Calculated properties

formula, case, functional, remark, result
CHOH adsorbed on Rh(211), -, r2SCAN+rVV10//rev-vdW-DF2, "the same calculation in rev-vdW-DF2 missed its lab check; some starts fell apart, so it may be short-lived; the slab's lower magnetic state isn't used", "ΔE_f (vs. CH4(g), H2O(g), H2(g)) 0.80 eV"
Ru(hfac)2(CO) adsorbed on Ru(0001), hfac: hexafluoroacetylacetonate, r2SCAN+rVV10//rev-vdW-DF2, the same calculation in rev-vdW-DF2 missed its lab check, "formation energy referenced to solid Ru and gas-phase CH4, H2O, HF and H2 17.95 eV"
N on O's site in amorphous InGaZnO4 of low density (5.24 g/cm³), "at an O site originally bonded to Ga at 1.83 Å, Zn at 1.98 Å, In at 2.05 Å, Fermi level at the conduction band minimum, against ½N2 and ½O2", DD-PBE0, "a learned potential made the glass; not checked against measurements, and a related check on crystals missed; a single hole may be bound too weakly; one site in one model", E_f (q = 0) 4.60 eV
"adsorbed H atom on CH2CHCH2-precovered Ir(111), CH2CHCH2 precoverage 1.9 × 10¹⁴ cm⁻²", slab area 1.03 × 10⁻¹⁴ cm² per cell, r2SCAN+rVV10//rev-vdW-DF2, the same calculation in rev-vdW-DF2 missed its lab check on clean surfaces, "formation energy w.r.t. H2 gas -0.55 eV; E_ads − E_ads(clean surface), positive if weaker 0.07 eV"
Al(CH3)3Br on the (111) surface of molybdenum, -, RPBE//rev-vdW-DF2, "the same calculation in rev-vdW-DF2 missed its lab check; some starts fell apart, so it may be short-lived", "formation energy ΔE_f with respect to solid aluminum and gaseous HBr, CH4 and H2 0.01 eV"